Relaxed structures from a DFT study of the reaction PH3(g) → PH2* + H* (dissociative adsorption) at the two atoms of one dimer (bare Si and bare Si) on clean Si(001)-2×1, with one Sb atom just under the site

They can include metastable forms and reference structures, such as a clean host or a free molecule. Learned potentials proposed many of the starting structures, and made any amorphous part.

A slab (H35PSbSi111, net moment 1 μB), relaxed in r2SCAN+rVV10 with the first 64 atoms held:
148
Lattice="15.3748 0 0 0 15.3748 0 0 0 25" pbc="T T F"
H 1.922 0.789 6
H 5.766 0.789 6
H 9.609 0.789 6
H 13.453 0.789 6
H 1.922 3.055 6
H 5.766 3.055 6
H 9.609 3.055 6
H 13.453 3.055 6
H 1.922 4.633 6
H 5.766 4.633 6
H 9.609 4.633 6
H 13.453 4.633 6
H 1.922 6.899 6
H 5.766 6.899 6
H 9.609 6.899 6
H 13.453 6.899 6
H 1.922 8.476 6
H 5.766 8.476 6
H 9.609 8.476 6
H 13.453 8.476 6
H 1.922 10.742 6
H 5.766 10.742 6
H 9.609 10.742 6
H 13.453 10.742 6
H 1.922 12.32 6
H 5.766 12.32 6
H 9.609 12.32 6
H 13.453 12.32 6
H 1.922 14.586 6
H 5.766 14.586 6
H 9.609 14.586 6
H 13.453 14.586 6
Si 1.922 1.922 6.968
Si 5.766 1.922 6.968
Si 9.609 1.922 6.968
Si 13.453 1.922 6.968
Si 1.922 5.766 6.968
Si 5.766 5.766 6.968
Si 9.609 5.766 6.968
Si 13.453 5.766 6.968
Si 1.922 9.609 6.968
Si 5.766 9.609 6.968
Si 9.609 9.609 6.968
Si 13.453 9.609 6.968
Si 1.922 13.453 6.968
Si 5.766 13.453 6.968
Si 9.609 13.453 6.968
Si 13.453 13.453 6.968
Si 0 1.922 8.327
Si 3.844 1.922 8.327
Si 7.687 1.922 8.327
Si 11.531 1.922 8.327
Si 0 5.766 8.327
Si 3.844 5.766 8.327
Si 7.687 5.766 8.327
Si 11.531 5.766 8.327
Si 0 9.609 8.327
Si 3.844 9.609 8.327
Si 7.687 9.609 8.327
Si 11.531 9.609 8.327
Si 0 13.453 8.327
Si 3.844 13.453 8.327
Si 7.687 13.453 8.327
Si 11.531 13.453 8.327
Si 3.885 0.001 9.699
Si 7.658 0 9.699
Si 11.562 0.001 9.684
Si 15.33 0 9.675
Si 3.883 3.839 9.669
Si 7.664 3.848 9.683
Si 11.579 3.839 9.688
Si 15.334 3.842 9.691
Si 3.859 7.693 9.683
Si 7.645 7.687 9.687
Si 11.564 7.687 9.678
Si 15.316 7.688 9.674
Si 3.896 11.53 9.677
Si 7.654 11.529 9.678
Si 11.574 11.532 9.688
Si 15.344 11.531 9.69
Si 1.906 0.002 10.942
Si 1.935 3.839 10.935
Si 1.89 7.693 10.939
Si 9.608 7.698 10.947
Si 1.944 11.534 10.938
Si 9.608 11.533 10.942
Si 9.618 0.012 10.973
Si 9.621 3.826 10.954
Si 13.451 0 11.125
Si 5.766 3.812 11.111
Si 5.746 7.72 11.129
Si 13.441 7.68 11.132
Si 5.775 11.534 11.131
Si 13.46 11.533 11.148
Si 5.774 0.006 11.165
Si 13.457 3.84 11.161
Si 9.744 5.765 12.228
Si 1.931 1.924 12.272
Si 9.643 1.927 12.311
Si 1.885 5.764 12.252
Si 1.919 9.614 12.269
Si 9.621 9.62 12.263
Si 9.608 13.447 12.277
Si 1.928 13.453 12.268
Si 5.609 5.762 12.449
Si 13.448 9.601 12.536
Si 13.455 13.463 12.542
Si 5.799 1.932 12.582
Si 13.451 1.903 12.552
Si 13.428 5.771 12.56
Si 5.771 9.625 12.563
Si 5.778 13.442 12.557
Si 0.106 1.807 13.798
Si 11.439 1.859 13.814
Si 3.751 2.04 13.804
Si 7.835 2.026 13.846
Si 3.675 5.652 13.798
Si 11.425 5.837 13.844
Si 0.085 5.868 13.796
Si 0.096 9.501 13.799
Si 11.435 9.491 13.798
Si 3.737 9.731 13.807
Si 7.83 9.751 13.772
Si 3.745 13.345 13.8
Si 7.8 13.334 13.816
Si 0.106 13.563 13.796
Si 11.434 13.552 13.801
Sb 7.779 5.616 13.877
Si 2.872 0.005 14.532
Si 0.976 3.838 14.534
Si 2.836 7.703 14.523
Si 0.977 11.531 14.534
Si 10.558 11.523 14.52
Si 8.695 15.356 14.517
Si 8.677 7.838 14.843
Si 10.773 3.828 14.881
Si 10.906 0.002 15.214
Si 0.62 7.684 15.25
Si 3.203 3.842 15.274
Si 11.021 7.695 15.313
Si 3.203 11.54 15.265
Si 8.336 11.53 15.265
Si 0.649 15.373 15.251
Si 8.444 3.664 15.518
P 7.796 7.755 16.963
H 6.397 7.815 17.125
H 8.129 6.583 17.666
H 8.236 8.775 17.824
